First-principles data

* Sigma-3 (112)[1-10] symmetric tilt grain boundary in face-centred cubic Cu: r2SCAN (remark: not checked against measurements) W_sep referenced to bulk-cut surfaces after relaxation 2.92 J m⁻², work of cohesion of the perfect crystal across the grain-boundary planes 3.59 J m⁻²